cubic BCa2Rh6 (Fm-3m) was studied in PBEsol+DMFT, where its computed energy band gap equals 0.00 eV.
orthorhombic Cs2PdTe2 (Immm) was studied in HSE06, where its computed smallest valence-to-conduction band gap at the same k-point equals 2.072 eV.
Within PBEsol, Pb substituting for Sn in ZnGa2SnN4 (Pmm2) (1 in 4) is found to have a computed max. energy gap near EF of 0.375 eV and a computed energy gap between occupied and unoccupied states of 0.000 eV.
Within PBEsol, monoclinic AuCoCu4Sn6(100) (C2/m) (12.5 Å film) is found to have a surface energy per unit area of 1.15 J m⁻².
Within HSE06, the (100) surface of orthorhombic strontium selenite (SrSeO3) (Pnma) (6.2 Å film) is found to have an electron affinity χ of 0.89 eV.
orthorhombic AuCsS(100) (Cmcm) (10.4 Å film) was studied in PBEsol, where its computed energy band gap equals 1.70 eV.
rhombohedral Bi3S6Sc (R-3) was studied in MS-B86bl, where its ΔHf equals -0.63 eV atom⁻¹.
monoclinic AsPSb2Si2Zn2 (C2) was studied in HSE06, where its mh* (harmonic average over directions) equals 0.192 m₀ and its energy relative to the composition-weighted average of Zn2Si2PAs3 and Zn2Si2PSb3 in their C2 forms equals 31.83 meV atom⁻¹.
Within r2SCAN+D3(BJ)-ATM, V_Se× (next to 1 Hf and 2 Zr) in a sheet of Hf2S4Se2Zr (27-atom cell) is found to have a work function Φ of 4.92 eV.
Within BLYP, orthorhombic Ag2CoF7Sc (Imma) (remark: not the ground state; doubtful) is found to have a computed energy gap between occupied and unoccupied states of 0.000 eV.
tetragonal Ca5In (P4/mmm) was studied in r2SCAN, where its density of states within about 0.4 eV of the Fermi energy equals 0.871 states/eV per atom.
Within r2SCAN, rhombohedral AgAu2Mg4Rh (R-3m) is found to have a lattice parameter along the a axis of 4.543 Å and a c-axis length of 22.49 Å.
trigonal AlGa2Ni3(10-10) (P-3m1) (10.5 Å film) was studied in r2SCAN, where its surface energy per unit area equals 1.71 J m⁻².
Within r2SCAN, monoclinic ordered Ba0.5Sr1.5Zn(110) (C2/m) (8.6 Å film) is found to have a mean nearest-neighbour (NN) spacing of 3.007 Å, a film thickness (nucleus to nucleus) of 7.469 Å and a min. internuclear distance of 2.480 Å.
Mg_In (next to 2 Ga and 10 In) in monoclinic GaIn6 (C2/m) (1 in 24) was studied in WC, where its density of states within about 0.4 eV of the Fermi energy equals 0.396 states/eV per atom.
V_Y× (site 1 of 2) in tetragonal AgGa12Y3 (P4/mmm) (32-atom cell) was studied in r2SCAN+SOC, where its density of states within about 0.4 eV of the Fermi energy equals 0.358 states/eV per atom.
orthorhombic Ni2Si3W (Pmc21) was studied in PET-OMat-S (machine-learned potential), where its ΔHf equals -0.36 eV atom⁻¹.
Within RS-DDH, As substituting for N in SrNbNO2 (P4mm) (1 in 8) is found to have a computed max. energy gap near EF of 2.487 eV and a computed energy gap between occupied and unoccupied states of 2.487 eV. Experiment gives undoped SrNbNO2 (phase not stated) a band gap of 1.8 eV.
Within TM, monoclinic O6Ta2V(010) (C2/m) (7.4 Å film) is found to have a magnetic moment of 0.33 Bohr magnetons per atom.
Within r2SCAN, trigonal CoRh2(10-10) (P-3m1) (4.6 Å film) is found to have a magnetic moment of 1.40 Bohr magnetons per atom.
Within AM05, Ti_Al (site 6 of 6) in trigonal Al6As5Sb (P3m1) (1 in 24) is found to have a net spin magnetisation per cell of 0.994 μ_B and a largest single-site spin moment (m_max) of 0.820 μ_B.
Within AM05, Bi_Mg in monoclinic magnesium tungsten oxide (1 in 4) (remark: doubtful: it includes the strain energy of another functional's geometry) is found to have a substitution energy of 5.38 eV.
Within WC, Nb_Mo in monoclinic La2MoO6 (P21/c) (1 in 4) is found to have a net spin magnetisation per cell of 0.995 μ_B and a largest single-site spin moment (m_max) of 0.220 μ_B.
orthorhombic CGaTi3 (Cmmm) was studied in MS1, where its density of states within about 0.4 eV of the Fermi energy equals 0.631 states/eV per atom.
Within vdW-DF2, tetragonal CoGeZr (P4/nmm) (remark: without LO-TO splitting) is found to have a highest optical phonon frequency at Γ of 249 cm^-1.
monoclinic Ga5Ti5Zn2 (C2/m) was studied in r2SCAN, where its lattice parameter along the a axis equals 13.65 Å, its b lattice parameter equals 4.082 Å, its c-axis length equals 8.510 Å and its lattice angle β of the conventional cell equals 128.1 degrees.
Within rVV10, a two-dimensional structure of orthorhombic ordered HfS0.5Se1.5 (Pmn21) (1 layer) is found to have a ΔHf of -1.28 eV atom⁻¹.
Within PET-OMat-S (machine-learned potential), Al_Si in tetragonal Mg2N4SiSn (I-4) (under -1.5% of biaxial strain in the (001) plane, 1 in 4) is found to have a substitution energy of 1.69 eV.
rhombohedral Ba4BrHN2(11-20) (R-3m) (4.0 Å film) was studied in HISS, where its ionization potential equals 2.76 eV.
As_S (next to 3 Cr and 1 In) in cubic Cr4CuInS8 (F-43m) (1 in 16) was studied in HSE06, where its computed max. energy gap near EF equals 0.538 eV, its computed energy gap between occupied and unoccupied states equals 0.000 eV, its net spin magnetisation per cell equals 23 μ_B and its largest single-site spin moment (m_max) equals 3.091 μ_B.
hexagonal Ca3In3Pt2 (P-62m) was studied in optB88-vdW, where its computed energy band gap equals 0.00 eV.
The (110) surface of MnCo5 (P4/mmm) (6.9 Å film) was studied in PBEsol, where its work function Φ equals 4.66 eV.